First-principles data

Calculations on Na$_{2}$O$_{7}$W$_{2}$ (Cmce) with DFT-r2SCAN yield a surface energy weighted by Wulff facet area fractions of 0.54 J m-2, a Wulff area fraction of the main facet family of 30 %, a flatness of the Wulff construction of 1.19, a degree of elongation of the equilibrium particle shape of 1.12, an equilibrium morphology sphericity of 0.94 and a formation energy ΔE$_{f}$ for a 5 nm crystallite of -2.276 eV/atom. With DFT-r2SCAN, we obtain for CsNb$_{4}$S$_{4}$Ta$_{18}$ (P4/mmm) a surface energy weighted by Wulff facet area fractions of 0.62 J m-2, a Wulff area fraction of the main facet family of 78 %, a flatness of the Wulff construction of 6.66, a degree of elongation of the equilibrium particle shape of 1, an equilibrium morphology sphericity of 0.54 and a formation energy ΔE$_{f}$ for a 5 nm crystallite of -0.220 eV/atom. Calculations on GaNaSe$_{5}$Zn$_{3}$ (P2$_{1}$3) with r2SCAN+rVV10 yield a surface energy weighted by Wulff facet area fractions of 0.42 J m-2, a Wulff area fraction of the main facet family of 100 %, a flatness of the Wulff construction of 1, a degree of elongation of the equilibrium particle shape of 1, an equilibrium morphology sphericity of 0.90 and a formation energy ΔE$_{f}$ for a 5 nm crystallite of -0.780 eV/atom. With r2SCAN+D4, we obtain for Bi$_{4}$PtTe$_{3}$ (R$\bar{3}$m) a surface energy weighted by Wulff facet area fractions of 0.38 J m-2, a Wulff area fraction of the main facet family of 40 %, a flatness of the Wulff construction of 2.1, a degree of elongation of the equilibrium particle shape of 1, an equilibrium morphology sphericity of 0.83 and a formation energy ΔE$_{f}$ for a 5 nm crystallite of -0.137 eV/atom. Calculations on Ge$_{16}$IrPt$_{15}$Ti$_{16}$ (I$\bar{4}$3m) with DFT-r2SCAN yield a surface energy weighted by Wulff facet area fractions of 1.87 J m-2, a flatness of the Wulff construction of 1, a degree of elongation of the equilibrium particle shape of 1, an equilibrium morphology sphericity of 0.93 and a formation energy ΔE$_{f}$ for a 5 nm crystallite of -0.696 eV/atom. Calculations on KF (Fm-3m) with DFT-PBEsol yield a surface energy weighted by Wulff facet area fractions of 0.19 J m-2, a flatness of the Wulff construction of 1, a degree of elongation of the equilibrium particle shape of 1 and a formation energy ΔE$_{f}$ for a 5 nm crystallite of -2.682 eV/atom. With r2SCAN+rVV10, we obtain for SbSeTe (C2/m) a surface energy weighted by Wulff facet area fractions of 0.30 J m-2, a Wulff area fraction of the main facet family of 25 %, a flatness of the Wulff construction of 1.19, a degree of elongation of the equilibrium particle shape of 1.08, an equilibrium morphology sphericity of 0.91 and a formation energy ΔE$_{f}$ for a 5 nm crystallite of -0.100 eV/atom. With r2SCAN+rVV10, we obtain for AgSe$_{5}$Ta$_{35}$Te$_{5}$ (P4) a surface energy weighted by Wulff facet area fractions of 0.66 J m-2, a Wulff area fraction of the main facet family of 76 %, a flatness of the Wulff construction of 5.94, a degree of elongation of the equilibrium particle shape of 1, an equilibrium morphology sphericity of 0.56 and a formation energy ΔE$_{f}$ for a 5 nm crystallite of -0.047 eV/atom. Calculations on NbSbSeSi$_{2}$Zr (P4/nmm) with DFT-r2SCAN yield a surface energy weighted by Wulff facet area fractions of 0.52 J m-2, a Wulff area fraction of the main facet family of 76 %, a flatness of the Wulff construction of 6.32, a degree of elongation of the equilibrium particle shape of 1, an equilibrium morphology sphericity of 0.56 and a formation energy ΔE$_{f}$ for a 5 nm crystallite of -0.695 eV/atom. Calculations on STa$_{4}$Zr (P4/nmm) with DFT-r2SCAN yield a surface energy weighted by Wulff facet area fractions of 0.42 J m-2, a Wulff area fraction of the main facet family of 86 %, a flatness of the Wulff construction of 11.60, a degree of elongation of the equilibrium particle shape of 1 and an equilibrium morphology sphericity of 0.41. Calculations on ClNSc$_{2}$ (P6$_{3}$/mmc) with DFT-r2SCAN yield a surface energy weighted by Wulff facet area fractions of 0.87 J m-2, a Wulff area fraction of the main facet family of 34 %, a flatness of the Wulff construction of 2.37, a degree of elongation of the equilibrium particle shape of 1, an equilibrium morphology sphericity of 0.84 and a formation energy ΔE$_{f}$ for a 5 nm crystallite of -1.755 eV/atom. With DFT-r2SCAN, we obtain for C$_{2}$InNb$_{3}$ (P6$_{3}$/mmc) a surface energy weighted by Wulff facet area fractions of 2.05 J m-2, a Wulff area fraction of the main facet family of 33 %, a flatness of the Wulff construction of 1, a degree of elongation of the equilibrium particle shape of 1.05, an equilibrium morphology sphericity of 0.94 and a formation energy ΔE$_{f}$ for a 5 nm crystallite of -0.357 eV/atom. With r2SCAN+rVV10, we obtain for BaC$_{3}$Ga (P6/mmm) a surface energy weighted by Wulff facet area fractions of 1.17 J m-2, a Wulff area fraction of the main facet family of 43 %, a flatness of the Wulff construction of 2.38, a degree of elongation of the equilibrium particle shape of 1, an equilibrium morphology sphericity of 0.84 and a formation energy ΔE$_{f}$ for a 5 nm crystallite of -0.138 eV/atom. Calculations on Ba$_{3}$GeO$_{5}$ (P4/mmm) with DFT-r2SCAN (remark: with most of the surface rearranged) yield a surface energy weighted by Wulff facet area fractions of 0.54 J m-2, a Wulff area fraction of the main facet family of 51 %, a flatness of the Wulff construction of 1.23, a degree of elongation of the equilibrium particle shape of 1, an equilibrium morphology sphericity of 0.85 and a formation energy ΔE$_{f}$ for a 5 nm crystallite of -2.523 eV/atom. With r2SCAN+rVV10, we obtain for Be8Se9 (C2/c) a surface energy weighted by Wulff facet area fractions of 0.36 J m-2, a Wulff area fraction of the main facet family of 65 %, a flatness of the Wulff construction of 3.75, a degree of elongation of the equilibrium particle shape of 1 and a formation energy ΔE$_{f}$ for a 5 nm crystallite of -0.764 eV/atom. With DFT-r2SCAN, we obtain for C$_{18}$CsGa$_{9}$O$_{6}$Ta$_{6}$Ti$_{24}$ (P$\bar{6}$2m) a surface energy weighted by Wulff facet area fractions of 0.63 J m-2, a Wulff area fraction of the main facet family of 76 %, a flatness of the Wulff construction of 5.82, a degree of elongation of the equilibrium particle shape of 1, an equilibrium morphology sphericity of 0.56 and a formation energy ΔE$_{f}$ for a 5 nm crystallite of -1.091 eV/atom.